Simulation summary

SCAN+rVV10 run on FeV2S4 (Pm) (remark: doubtful: it includes the strain energy of another functional's geometry) finished: E_f = -0.92 eV atom⁻¹
vdW-DF-cx run on BaCoGa6 (P4/mmm), Zn substituting for Ga (next to 5 Ga), 4.17% Zn finished: average DOS within approximately ±0.4 eV of the Fermi level = 0.526 states/eV per atom
PET-MAD-S 1.6 (machine-learned potential) run on InZn2Y8 (C2/m) finished: lowest zone-center optical phonon frequency (negative if imaginary) = 55.65 cm^-1
r2SCAN meta-GGA run on AlLaSe3 (C2/m), S_Se defect (next to 2 Al), 1 out of 18 finished: a-axis lattice constant = 12.73 Å, cell parameter along the b axis = 9.214 Å, c = 4.507 Å, mean distance between the dopant and its 2 nearest neighbours = 2.303 Å, ΔV_atom/V_atom = -0.765 %
HSE06 hybrid DFT run on BiPd14Zr (P4/mmm) finished: average DOS within approximately ±0.4 eV of the Fermi level = 0.602 states/eV per atom
r²SCAN+SOC run on Mo4Co4GeSi3 (C2), Al substituting for Si (site 1 of 2), 1 in 9 finished: average DOS within approximately ±0.4 eV of the Fermi level = 0.671 states/eV per atom
DFT (PBEsol) run on Ni5Co4 (I4/mmm), (001) slab, d_slab = 5.2 Å finished: specific surface energy = 2.85 J/m²
HSE06 hybrid DFT run on AlCsH2 (Cmcm), (100) slab, d_slab = 5.9 Å finished: IP = 1.97 eV
HSE06 hybrid DFT run on Al3In4As6Sb (Cm), Pb_In defect (site 1 of 4), 1 out of 12 (remark: doubtful: it includes the strain energy of another functional's geometry) finished: substitutional energy = 1.62 eV
HSE06 hybrid DFT run on ZnZr6Sb2 (P-62m), (10-10) slab, d_slab = 6.6 Å (remark: doubtful: it includes the strain energy of another functional's geometry) finished: specific surface energy = 1.78 J/m²
r2SCAN meta-GGA run on Pb5SSe3Te (I4mm), (100) surface, 4.3 Å film finished: specific surface energy = 0.20 J/m²
SG4 run on BiZnBaSb (I4/mmm) (remark: doubtful: it includes the strain energy of another functional's geometry) finished: E_f = -0.59 eV atom⁻¹
DFT (PBEsol) run on Ga2Ir2FeTi2Mg (P-4m2), Fe_Mg^× defect, relative to the pure elements, supercell of 32 atoms finished: E_form = -0.67 eV
MS-B86bl run on Sc2SiS (Cmcm) finished: average DOS within approximately ±0.4 eV of the Fermi level = 0.481 states/eV per atom
MACE-MPA-0 (machine-learned potential) run on CuLi3Cl4 (R3m), (11-20) slab, d_slab = 9.5 Å finished: specific surface energy = 0.17 J/m²
HSE06 hybrid DFT run on Mn3Fe (P63/mmc), (0001) surface, 11.7 Å film finished: vacuum work function = 5.02 eV
PBE0 run on ordered In0.125Ga0.5Al0.375N (P3m1), V_Al^× defect (site 1 of 3), cell size N_atoms = 48 finished: calculated E_LUMO − E_HOMO = 1.123 eV, total spin magnetic moment of the cell = 3 μB, maximum site-projected spin moment = 0.509 μB
r2SCAN meta-GGA run on Zr3GeO8 (I-42m), Ga_Zr defect (4-fold site), 1 out of 12 finished: total spin magnetic moment of the cell = 0.999 μB, maximum site-projected spin moment = 0.093 μB
r²SCAN+SOC run on Au3Ag4In2 (C2/m), (100) surface, 8.8 Å film finished: vacuum work function = 4.24 eV
HSE06 hybrid DFT run on ordered Ta0.125Nb0.875P (Cmm2), V_Nb^× defect (site 1 of 4), relative to the pure elements, supercell of 32 atoms (remark: doubtful: it includes the strain energy of another functional's geometry) finished: E_form = 5.35 eV
DFT (PBEsol) run on ordered Zr2Se0.25S0.75 (Imm2) finished: E_f = -1.10 eV atom⁻¹
r2SCAN meta-GGA run on PtCuAl4 (C2/m), (001) surface, 14.1 Å film finished: average distance from each atom to its closest neighbor = 2.475 Å, film thickness (nucleus to nucleus) = 12.85 Å, minimum atomic pair distance r_min = 2.418 Å
HSE06 hybrid DFT run on Na2ScCrSe4 (P2/m), neutral Na vacancy (site 2 of 2), 32-atom cell (remark: doubtful: the moment doesn't fit the electron count, so bands are partly filled on this k-mesh) finished: calculated width of the largest electronic gap close to EF = 1.229 eV, calculated E_LUMO − E_HOMO = 0.000 eV, total spin magnetic moment of the cell = 12 μB, maximum site-projected spin moment = 3.175 μB
r2SCAN meta-GGA run on CoNi4 (R-3m) finished: cell volume per atom = 10.6 A^3/atom
HSE06 hybrid DFT run on IrMnBaAs2 (I-4m2) (remark: not the ground state) finished: calculated electronic band gap = 0.00 eV
HISS run on CdCa2O3 (Immm), (001) slab, d_slab = 5.0 Å finished: EA = 1.62 eV
MACE-MPA-0 (machine-learned potential) run on Sn4Ni2Pd (R-3m) finished: E_f = -0.29 eV atom⁻¹
HSE06 hybrid DFT run on W4TaZr (P63mc) finished: E_f = -0.03 eV atom⁻¹
HSE06 hybrid DFT run on AlCoIrTi (P4mm) finished: average DOS within approximately ±0.4 eV of the Fermi level = 0.365 states/eV per atom
DFT (PBEsol) run on La4Al3Ga (C2/m) finished: average DOS within approximately ±0.4 eV of the Fermi level = 0.672 states/eV per atom, Hill shear modulus = 34.61 GPa, VRH Young's modulus = 86.35 GPa, frequency of the highest optical mode at Γ in the computed cell = 315.0 cm^-1, ΔE_mix vs. Cmcm LaAl and Cmcm LaGa = 9.862 meV atom⁻¹, ν_VRH = 0.247
PBEsol+DMFT run on CrTi3N4 (Pmmm), W_Ti defect (site 2 of 2), 1 out of 12 finished: largest local d moment surviving at long times in the paramagnet = 2.446 μB, maximum instantaneous local moment of a d shell = 2.786 μB
DFT (PBEsol) run on TiNi2Sn (Fm-3m), Ta substituting for Ti, 1 in 8 finished: average DOS within approximately ±0.4 eV of the Fermi level = 0.628 states/eV per atom